compound  symmetry  functional  result
tetragonal Ba$_{2}$Ag$_{3}$Au$_{4}$In  P$\bar{4}$m2  DFT (r2SCAN)  colour CIELAB (L*) 84; colour CIELAB (a*) 1; colour CIELAB (b*) 2; colour CIELAB (C*) 2
rhombohedral ZrAu$_{4}$Zn$_{3}$  R$\bar{3}$m  DFT (r2SCAN)  wavelength (dip in reflectance) 540 nm; reflectance (dip in reflectance) 52 %